Calculated properties

According to PBEsol, BAs (space group F-43m) (under a constant hydrostatic pressure of 8 GPa, in shear on (111) along [11-2], other stresses relaxed, stress and strain counted from the hydrostatic state) has a true shear stress (at 1.4% shear strain) of 1.68 GPa, a true shear stress (at 3.5% shear strain) of 4.07 GPa, a true shear stress (at 7% shear strain) of 7.70 GPa, a true shear stress (at 10.5% shear strain) of 10.7 GPa, a true shear stress (at 14% shear strain) of 12.8 GPa and a true shear stress (at 17.5% shear strain) of 14.5 GPa. At the HISS level, Te on Si's site next to Te on Si's site in diamond cubic Si (space group Fd-3m) (net spin 0 μB at charge +2 and 1 μB at charge +1) (remark: it has rearranged away from the named sites; this method missed its lab check) shows a transition level above valence band (+2/+1) of 1.09 eV and a transition level below conduction band (+2/+1) of 0.33 eV. At the r2SCAN+rVV10 level, the reaction Al* + F* + NH3(g) → Al(NH2)* + HF(g) at a top Al atom (originally bonded to 6 F) on α-AlF3(01-12) at its sixfold-coordinated site (1.92 nm² cell) (remark: not checked against measurements) shows a reaction energy of the ligand's uptake of 0.50 eV. According to optB88-vdW on rev-vdW-DF2 geometries, an ordered monolayer of the amine C12H27N (R-NH2 → RNH2*, R = dodecyl) on bare Nb(110) (3.72 molecules per nm², 2 per cell) (remark: not checked against measurements; noisy by about 0.05 eV) has a work function of the uncoated surface of 4.70 eV. According to rev-vdW-DF2//r2SCAN+rVV10, the reaction F* + BF2* → BF3 (ligand's removal by a reducing agent's fragment; following BF3 → BF2* + F*; the grafted B is bonded to three Ta of the surface) on clean (110) surface of Ta (1.23 nm² cell) (remark: not checked against measurements) has an activation barrier of 0.65 eV and a reverse barrier (from the adsorbed products) of 0.07 eV. At the r²SCAN level, Fe on Ga's site next to Li on Ga's site in wurtzite GaN (space group P63mc) (charge -2, Cs symmetry, local vibrational mode: the 3rd highest of 9, mainly a stretch of N-Li, in a phonon gap) (remark: its lab check passed, but had no case like this) shows an isotope shift of the harmonic wavenumber (¹⁵N in place of ¹⁴N at an N 2.02 Å from the defect's Li) of -3.9 cm-1. According to r²SCAN, the Ge-Ge pair (Ge_La–Ge_La) in A-La2O3 (charge -2, on the O site with 4 La at 2.37 to 2.45 Å) (remark: such values missed their lab check, which had only other elements) has an initial-state La 3d binding-energy shift from the perfect crystal (one atom 2.2 Å from the defect's centre) of -0.11 eV, an initial-state La 3d binding-energy shift from the perfect crystal (one atom 3.3 Å from the defect's centre) of -0.07 eV, an initial-state La 3d binding-energy shift from the perfect crystal (one atom 3.6 Å from the defect's centre, the lower in value of 2 sorts there) of -0.22 eV, an initial-state La 3d binding-energy shift from the perfect crystal (one atom 3.6 Å from the defect's centre, the higher in value of 2 sorts there) of 0.01 eV, an initial-state La 3d binding-energy shift from the perfect crystal (one atom 4.9 Å from the defect's centre) of -0.16 eV and an initial-state La 3d binding-energy shift from the perfect crystal (one atom 5.9 Å from the defect's centre) of -0.39 eV. According to HSE06+D3(BJ)//r2SCAN+rVV10, a 4-atom Mn cluster on bare β-Si3N4(0001) (lowest form found, unreacted with the surface) (remark: the same calculation in r2SCAN+rVV10 missed its lab check; its magnetic state differs between methods; the surface is metastable, as it has a lower form; the flat form isn't level) has a binding energy per atom against isolated adatoms (positive if bound) of -0.51 eV, a binding energy per atom against free atoms (positive if bound) of 3.64 eV and an energy to split into adsorbed clusters of 2 and 2 atoms of 0.44 eV. At the HSE06 level, the Cl-Ge pair (Cl_O–Ge_Al) in α-Al2O3 (space group R-3c) (in its lowest form at each charge) (remark: not checked against measurements) shows a lowest principal value of the elastic dipole (positive if it expands the crystal) (charge 0) of 25.7 eV, a middle principal value of the elastic dipole (positive if it expands the crystal) (charge 0) of 37.1 eV and a highest principal value of the elastic dipole (positive if it expands the crystal) (charge 0) of 43.9 eV. At the DD-PBE0 on HSE06 geometries level, the B-Cl pair (B_Si–Cl_C) in 4H-SiC (4H polytype, charge -1, spin 1/2, on the hexagonal site of C and the quasi-cubic site of Si, about C1 symmetry, nucleus: Cl with 2 Si at 2.14 to 2.44 Å and 1 B at 2.31 Å, part of the defect, 2.44 Å from the atom with the most spin) shows a quadrupole coupling eQVzz/h of ³⁵Cl of -21.3 MHz and a net spin on the atom (in its Voronoi cell) of 0.019 electrons. According to PBEsol at r2SCAN's lattice, Si on Hf's site next to Si on Hf's site in HfZrO4 (space group Pc) (polar orthorhombic phase, Hf and Zr in alternate (001) planes, charge 0, C1 symmetry, local vibrational mode: the 3rd highest of 3 found about its light atoms, mostly of atoms other than the defect's Si and Si) (remark: its lab check passed, but had no case like this; may lie within the host's longitudinal optical band) has a harmonic wavenumber (96-site cell, one k-point) of 785 cm-1. According to r²SCAN, NbAl3 (space group I4/mmm) (D022 structure, in biaxial tension in (100), equal strains in the plane, free along its normal) has a strain energy (at 0.8% biaxial strain) of 1.8 meV/atom, a strain energy (at 2% biaxial strain) of 10.8 meV/atom, a strain energy (at 4% biaxial strain) of 40.6 meV/atom, a strain energy (at 6% biaxial strain) of 86.3 meV/atom and a strain energy (at 8% biaxial strain) of 144.5 meV/atom. At the binary-encounter-Bethe (BEB) theory on G0W0 levels//ωB97X-D3(BJ) level, gaseous Sb(OH)2 (name: dihydroxoantimony) (remark: not checked against measurements) shows a total electron-impact ionization cross section at 8 eV of 0.00140 Å², a total electron-impact ionization cross section at 10 eV of 0.300 Å², a total electron-impact ionization cross section at 12 eV of 0.665 Å², a total electron-impact ionization cross section at 15 eV of 1.70 Å², a total electron-impact ionization cross section at 20 eV of 3.51 Å² and a total electron-impact ionization cross section at 30 eV of 6.00 Å². According to PBEsol on r2SCAN geometries, substitutional Mo on the Ti site at the maximum of the generalized stacking fault energy (GSFE) curve for 1/3[-12-10] slip on the (10-10) plane in Ti (space group P6_3/mmc) (remark: not checked against measurements) has a segregation energy (on the site nearest the fault plane, negative if bound) of -0.355 eV and a segregation energy (on the lowest site near the fault, negative if bound) of -0.381 eV. At the ωB97M-V/C-PCM//B3LYP-D4 level, Si(OSiH3)F2–OSiH3 + H3O⁺(aq) (Si–O acid hydrolysis, SiO2 cluster model) (2 further explicit waters, etchant at 1 mol/L, associative path) (remark: this method missed its lab check; the change with temperature is unreliable; a lower path may exist; probably too high, as the hydronium must stay beside the bond) shows a log10 of the Eyring rate per bond in s⁻¹ (80 °C, 1 mol/L of etchant) of -2.1 and a log10 of the Eyring rate per bond in s⁻¹ (160 °C, 1 mol/L of etchant) of -1.0. At the r2SCAN molecular dynamics level, a lattice O atom given an initial recoil energy in InGaZnO4 (layered, Ga/Zn-ordered structure, axes b < a < c, bonded to 3 In and 1 Zn, 182-atom cell at 0 K, kicked along [-0.74 1 -0.52], 51° from pointing at a bonded neighbour, on a line that passes 0.7 Å from the Ga atom 3.8 Å ahead, one trajectory after a recoil of 17.2 eV) (remark: may be off, as a trajectory didn't conserve energy well) shows a kinetic energy of the struck atom (at 3.12 fs) of 16.16 eV, a kinetic energy of the struck atom (at 3.91 fs) of 15.65 eV, a kinetic energy of the struck atom (at 5.49 fs) of 14.51 eV, a kinetic energy of the struck atom (at 8.8 fs) of 12.46 eV, a kinetic energy of the struck atom (at 12.37 fs) of 10.70 eV and a kinetic energy of the struck atom (at 18.28 fs) of 7.25 eV. At the LAK on r2SCAN geometries level, a Ga atom (bonded to 5 O; 3.46 Å from the defect) at interstitial H (charge +1; as a hydroxyl; nearest metals In at 2.6 Å, In at 2.7 Å, In at 2.7 Å, Ga at 2.8 Å and In at 3.0 Å) in amorphous In-Ga-Zn-O (In:Ga:Zn = 3:2:1) (remark: such values missed their lab check; a learned potential made the glass) shows a quadrupole coupling C_Q of ⁷¹Ga of 19.3 MHz. According to binary-encounter-Bethe (BEB) theory on G0W0 levels//ωB97X-D3(BJ), gaseous P(NCO)3 (name: tris(isocyanato)phosphine) (remark: not checked against measurements) has a total electron-impact ionization cross section at 100 eV of 16.2 Å², a total electron-impact ionization cross section at 200 eV of 13.7 Å², a total electron-impact ionization cross section at 500 eV of 8.42 Å² and a total electron-impact ionization cross section at 1000 eV of 5.21 Å². At the HSE06 level, the Na-Sc pair (Na_Sr–Sc_Ti) in antiferrodistortive SrTiO3 (charge -1, spin 1/2, about C1 symmetry, nucleus: Na with 9 O at 2.52 to 2.89 Å, part of the defect, 2.74 Å from the atom with the most spin) (remark: this charge is never the stable one; some of the distortion may be the host's own; the isotropic part lacks core polarization) shows a principal ²³Na hyperfine value (smallest in size) of -3.09 MHz, a principal ²³Na hyperfine value (middle in size) of -5.16 MHz and a principal ²³Na hyperfine value (largest in size) of -5.32 MHz. At the transition-state theory on HSE06-D3(BJ)//r2SCAN+rVV10 with a CCSD(T) cluster correction level, the reaction O-SnI3* + H2O → O-SnI2(OH)* + HI (co-reactant's ligand exchange; following O-H* + SnI4 → O-SnI3* + HI; the grafted Sn is bonded to one O of the surface) on hydroxylated α-cristobalite SiO2(101) (single silanols, 4.9 OH/nm²) (1.63 nm² cell) (remark: r2SCAN+rVV10 missed its lab check on barriers; the products lie above the transition state; the saddle may be that of another motion) shows a log10 of the rate constant of crossing the barrier in s⁻¹ (from the adsorbed state, 300 °C) of 1.6 and a log10 of the rate constant of crossing the barrier in s⁻¹ (from the adsorbed state, 400 °C) of 3.1. According to r2SCAN+rVV10//rev-vdW-DF2, the surface reaction Pt(CH2CHCH2)2* + O* ⟶ Pt(CH2CHCH2)(CH2CHCH)* + OH* on the Pt(111) slab (remark: the same calculation in rev-vdW-DF2 missed its lab check) has an activation barrier from the separately adsorbed reactants of 1.49 eV. At the collision theory for hard spheres 5 Å across level, the oxidative addition reaction Ru(CO)3 + SiHCl3 → RuH(SiCl3)(CO)3 in the gas phase (remark: not checked against measurements; no saddle was found, and the real rate may be far lower; may be far slower at low pressure) shows a log10 of an upper bound on the rate constant in cm³ molecule⁻¹ s⁻¹ (100 °C, high-pressure limit) of -9.6, a log10 of an upper bound on the rate constant in cm³ molecule⁻¹ s⁻¹ (200 °C, high-pressure limit) of -9.6, a log10 of an upper bound on the rate constant in cm³ molecule⁻¹ s⁻¹ (300 °C, high-pressure limit) of -9.5 and a log10 of an upper bound on the rate constant in cm³ molecule⁻¹ s⁻¹ (400 °C, high-pressure limit) of -9.5. At the DD-r2SCAN level, Nb on Ge's site in rutile GeO2 (space group P42/mnm) (net spin 0 μB at charge +1 and 1 μB at charge 0) (remark: such barriers missed their lab check, and real ones can be far lower) shows a classical capture barrier from the configuration-coordinate curves (electron capture at charge +1) of 0.17 eV, a Marcus capture barrier (electron capture at charge +1) of 0.17 eV, a classical capture barrier from the configuration-coordinate curves (hole capture at charge 0) of 1.92 eV and a Marcus capture barrier (hole capture at charge 0) of 1.82 eV. At the r²SCAN level, an O atom (neighbours Ga at 1.87 Å (which has 4 O), Zn at 1.89 Å (3 O), Zn at 1.99 Å (4 O), Zn at 2.37 Å (4 O); 2.66 Å from the defect) at an O vacancy (charge +2; the missing O was bonded to 1 Ga and 2 Zn; nearest metals Zn at 2.2 Å, Zn at 2.3 Å, Ga at 2.7 Å, Ga at 3.1 Å and Zn at 3.3 Å) in amorphous ternary oxide containing gallium and zinc in a mole ratio of 1 to 5 (remark: such values missed their lab check; a learned potential made the glass; includes a lasting rearrangement of the glass) shows a quadrupole coupling C_Q of ¹⁷O of 3.65 MHz and a field-gradient asymmetry η of 0.40. At the harmonic transition-state theory on r2SCAN+rVV10//rev-vdW-DF2 level, the reaction H2O* + I* → HI* + OH* on Al-terminated Ni2Al3(10-11) (remark: the same calculation in rev-vdW-DF2 missed its lab check on barriers; a lower minimum lies just before the saddle) shows a log10 of the forward rate constant in s⁻¹ (200 °C, per site at unit coverages) of 3.9, a log10 of the forward rate constant in s⁻¹ (300 °C, per site at unit coverages) of 5.4 and a log10 of the forward rate constant in s⁻¹ (400 °C, per site at unit coverages) of 6.5. At the harmonic transition-state theory on optB88-vdW//rev-vdW-DF2 level, scission of surface-bound CHN(C)CHCHN into surface-bound CHCHN and CHNC on the Co/Si termination of CoSi2(110) (remark: the same calculation in rev-vdW-DF2 missed its lab check on barriers; the barrier may be far too high, as the path may not begin at the reactant's lowest pose) shows a log10 of the backward rate constant in s⁻¹ (300 °C, per site at unit coverages) of 3.0. At the ωB97X-D3(BJ) level, the product complex for the gas-phase ligand-exchange reaction WH(CH3)5 + BH3 → WH2(CH3)4 + BH2CH3 (singlet) shows a W-H Mayer bond order (longer additional bond between the two reactants) of 0.27 and a total Hirshfeld charge on the first reactant's atoms of 0.00 e. According to PBEsol, α-In2Se3-type AlGaSe3 QL, atomic order Se-Al-Se-Ga-Se (bottom first) (the polar form is the one with its fourfold metal below, in a form with sixfold metals and the middle anion off-centre, on its own relaxed lattice) (remark: not checked against measurements) has an energy relative to the polar form of -130.89 meV per 5-atom cell. According to PBE0-D3(BJ)/SMD//B3LYP-D4 with no outer waters and a literature proton hydration energy, the aqueous equilibrium [Pd(C3H2O4)(H2O)2] ⇌ [Pd(C3H2O4)(OH)(H2O)]⁻ + H⁺ (ligand, in any protonation state: malonate) (remark: the same calculation in ωB97M-V/SMD missed its lab check; the method's mean absolute error on like measurements is 4.1 log units) has a pKa at 25 °C of 6.7. At the PBEsol ΔSCF on r2SCAN+rVV10 geometries level, an O atom (bonded to C, and to Hf of the surface) of intact adsorbed CF3COOH on surface-fluorinated (-111)-oriented monoclinic HfO2 (fluorine areal density 18.3 nm⁻²) (coverage 0.76 per nm²) (remark: not checked against measurements; the surface is metastable, as it has a lower form; a bond of the surface opens) shows a core-level O 1s binding-energy shift (relative to O bonded to C in gaseous CF3COOH) of 0.33 eV. According to ωB97M-V/SMD//B3LYP-D4, the aqueous oxidation of the Si-Ge bond of SiH2-Ge on an edge of a ten-atom cage cut from silicon and capped with H, as on a (100) face, with Si elsewhere (a cluster model of SiGe) by HO2⁻ (3 further explicit waters, etchant at 1 mol/L, multistep oxidation) (remark: this method missed its lab check; ωB97M-V's barriers for Ge and SiGe are far above those from measured etch rates) has a Gibbs energy barrier at 25 °C (largest rise from the reactants or any minimum reached first) of 45.8 kJ/mol, a log10 of the Eyring rate per bond in s⁻¹ (25 °C, 1 mol/L of etchant) of 4.8 and a log10 of the second-order Eyring rate constant per bond in L mol⁻¹ s⁻¹ (25 °C, dilute limit) of 4.8. According to r²SCAN, Ca at the Ga position in alpha-Ga2O3 (space group R-3c) (remark: this charge state isn't settled) has a distance from the Ca atom to its nearest neighbour, O (charge +3) of 2.11 Å and a displacement of the Ca atom from the lattice site (charge +3) of 0.32 Å.